Simulation summary

cubic TaBaO3 (space group Pm-3m, no. 221) was studied in r2SCAN, where its density of states within about 0.2 eV of the Fermi level equals 0.236 states/eV per atom, its shear modulus (Hill average) equals 101.7 GPa, its Young's modulus (Hill average) equals 260.0 GPa, its elastic constant C11 equals 377.1 GPa, its elastic constant C12 equals 105.3 GPa and its elastic constant C44 equals 83.63 GPa. rhombohedral Sc8Si4TeSe3 (space group R-3m, no. 166) was studied in WC (remark: doubtful: it includes the strain energy of another functional's geometry), where its formation energy equals -1.19 eV/atom. Lu2S3 (space group Pnma) was studied in PBEsol, where its electron effective mass equals 0.39 m_e. tetragonal WTiRb2N4 (space group I-4, no. 82) (in the unit cell of K2TiWN4) was studied in r2SCAN, where its mean distance to the nearest neighbour equals 2.120 Å and its mean distance from the Rb site to its 4 nearest neighbours equals 2.926 Å. Within PBEsol, tetragonal Ga4ZnCd3Sr2 (space group P-4m2, no. 115) is found to have a volume of 22.3 Å³/atom. Within SCAN+rVV10, HfPtS2Se2 (space group Cm) (remark: doubtful: it includes the strain energy of another functional's geometry) is found to have a formation energy of -0.99 eV/atom. trigonal Al2CrTa3C2 (space group P3m1, no. 156) (+2% (0001) biaxial strain) was studied in HISS, where its computed band gap equals 0.00 eV. Within r²SCAN+rVV10+SOC, monoclinic Sc2Te2ClBr (space group Cm, no. 8) is found to have a formation energy of -1.71 eV/atom. Within PBEsol, monoclinic Cd3Y2Si2 (space group C2/m, no. 12) (remark: without LO-TO splitting) is found to have a highest zone-center phonon of 407 cm-1. Within HSE06, tetragonal AuCuRb2Cl2Br4 (space group I4/mmm, no. 139) (remark: doubtful: two programs disagree under PBEsol) is found to have a computed band gap of 1.21 eV. Within HSE06, orthorhombic AgAu3La4 (space group Pmm2, no. 25) is found to have a computed band gap of 0.00 eV. Within rev-vdW-DF2, orthorhombic RhPt3Nb4 (space group Pmmm, no. 47) (remark: doubtful: it includes the strain energy of another functional's geometry) is found to have a formation energy of -0.62 eV/atom.